formula	space group	case	theory	remark	result
AlSb	F-43m	Hf on Al's site, charge +1, no free-carrier scattering, 1e20 defects/cm³	r²SCAN + T-matrix and Boltzmann transport	this method missed its lab check on dopants that give free carriers	mean phonon-defect scattering rate from the mass change alone (0.5 THz) 0.12 ns⁻¹; mean phonon-defect scattering rate from the mass change alone (1 THz) 4.2 ns⁻¹; mean phonon-defect scattering rate from the mass change alone (1.5 THz) 96 ns⁻¹; mean phonon-defect scattering rate from the mass change alone (2 THz) 44 ns⁻¹; mean phonon-defect scattering rate from the mass change alone (3 THz) 26 ns⁻¹
amorphous In-Ga-Zn-O (In:Ga:Zn = 2:3:1)	-	Ga atom (bonded to 4 O; 1.93 Å from the defect) at an O vacancy (charge +2; the missing O was bonded to 1 In and 2 Ga; nearest metals Ga at 1.9 Å, In at 2.0 Å, Ga at 2.2 Å, In at 2.9 Å and Ga at 3.6 Å)	LAK on r²SCAN geometries	such values missed their lab check; a learned potential made the glass; includes a lasting rearrangement of the glass	quadrupole coupling C_Q of ⁷¹Ga -13.0 MHz
(0001) surface of AlN, three quarters of its topmost aluminum atoms capped by NH<sub>2</sub> and the remainder by NH<sub>3</sub>, following adsorption of 1.0 HCl per square nanometer	-	1.00 nm² cell	r²SCAN+rVV10	a rebuilt layer, which a real surface needn't reach; from a provisional projection; the polar slab has an unscreened field	mean ICOHP of the intact back bonds to Al before the modification (surface N bonded to 1 H of the added atoms) -5.74 eV; mean ICOHP of the intact back bonds to Al after the modification (surface N bonded to 1 H of the added atoms) -5.60 eV
β-Ga<sub>2</sub>O<sub>3</sub>:I (C2/m) with [I] = 3.2×10²¹ cm⁻³ (5.56% of the O sites)	-	periodic array of neutral dopants, site beside 3 Ga (1 of them tetrahedral), at the undoped r2SCAN lattice, no spin-orbit coupling	LAK on r²SCAN geometries	the same calculation in HSE06 missed its lab check	calculated change in the band gap (undoped host with as many electrons in jellium) -0.023 eV; rise of the absorption edge (undoped host with as many electrons in jellium) 1.880 eV; optical effective mass (undoped host with as many electrons in jellium) 0.585 m_e; unscreened plasma energy (undoped host with as many electrons in jellium) 2.73 eV
4H-carborundum	-	N interstitial complexed with a S dopant on a C site (N<sub>i</sub>–S<sub>C</sub>), on the hexagonal site of C, net spin 1 μB at charge 0 and 0 μB at charge -1, in a metastable form at charge 0	HSE06 + one-dimensional multiphonon theory	one charge is never the lowest (negative U); such values missed their lab check badly, and real capture can be far faster	direct multiphonon capture cross-section at 300 K (electron capture at charge 0) 1.7e-18 cm²; direct multiphonon capture cross-section at 150 K (electron capture at charge 0) 1.2e-18 cm²; direct multiphonon capture cross-section at 450 K (electron capture at charge 0) 3.2e-18 cm²; direct multiphonon capture coefficient at 300 K (electron capture at charge 0) 3.3e-11 cm³/s; activation energy of the capture cross-section near 300 K (electron capture at charge 0) 0.03 eV
tungsten hemicarbide (W<sub>2</sub>C)	P-31m, No. 162	Ca diffusing by the vacancy mechanism, on W's site, paired with a vacancy of W, rich limits set by the pure elements or spontaneous vacancies, ignoring other compounds	r²SCAN	this method missed its lab check; diffusion in real samples may be far faster	activation energy of diffusion with equilibrium vacancies (W-rich) 4.37 eV; activation energy of diffusion with equilibrium vacancies (C-rich) 4.33 eV
amorphous In-Ga-Zn oxide (In:Ga:Zn = 3:1:1)	-	O atom (bonded to 3 In and 1 Zn; 3.68 Å from the defect) at an O vacancy with one H 3.9 Å away (charge +1; as H on metal; the missing O was bonded to 1 In and 3 Zn; the metals nearest to the vacant site are Zn at 2.0 Å, Zn at 2.1 Å, Zn at 2.4 Å, In at 2.5 Å and In at 3.0 Å)	r²SCAN	not checked against measurements; a learned potential made the glass; without the cell's charged background, about 0.2 eV higher per unit of positive charge; with the core hole its sign may differ	initial-state O 1s binding-energy shift (relative to its element's mean in the defect-free film) 0.03 eV; initial-state O 1s binding-energy shift (relative to the same atom without the defect) 0.10 eV
hafnium zirconate (HfZrO<sub>4</sub>)	Pc, No. 7	H interstitial complexed with an Al dopant on a Hf site (H<sub>i</sub>–Al<sub>Hf</sub>), polar orthorhombic phase, Hf and Zr in alternate (001) planes, charge -1, spin 1/2, about C1 symmetry, nucleus: O with 2 Hf at 2.13 to 2.26 Å and 2 Zr at 2.15 to 2.21 Å, 2.21 Å from the atom with the most spin	r²SCAN on HSE06 geometries	this charge is never the stable one	net spin on the atom (in its Voronoi cell) 0.061 electrons
β-Si3N4	P63/m	C on Si's site, net spin 1 μB at charge -1 and 0 μB at charge -2	r²SCAN + one-dimensional multiphonon theory with HSE06 coupling	one charge is never the lowest (negative U); from an extrapolated curve; other routes probably dominate; such values missed their lab check badly, and real capture can be far faster	direct multiphonon capture cross-section at 300 K (hole capture at charge -2) 3.2e-16 cm²
Al-substituted rutile TiO<sub>2</sub> (8-f.u. supercell, 2 Al_Ti, 1 oxygen vacancy)	-	lowest arrangement found, (110) film clamped to the lattice of RuO2, space group Cm	GGA-PBEsol	not checked against measurements; the film keeps a shear from its dopants' order	strain imposed on the film's plane through the basal lattice constant (positive if tensile) -1.80 %; strain imposed on the film's plane through lattice constant c (positive if tensile) 4.96 %
scission of CHOH* into CH* and OH* on Al-terminated ZrAl<sub>3</sub> (110) in the D0₂₃ (ZrAl3-type) structure	-	-	RPBE//rev-vdW-DF2	-	activation barrier from the adsorbed reactant 0.35 eV
C<sub>2</sub>H<sub>5</sub>* on Al/Cu-terminated θ-CuAl<sub>2</sub>(101)	-	-	rev-vdW-DF2	-	shortest bond from adsorbate C to surface Al 2.01 Å; longest C-H bond length within the adsorbate 1.11 Å; C-C bond length within the adsorbate 1.53 Å